First-principles data

formula	symmetry	system	theory	lowest optical phonon at the zone centre (negative if imaginary) [cm⁻¹]
delafossite AgInO2	R-3m	-2% uniaxial strain along [11-20]	DFT-PBEsol	82.50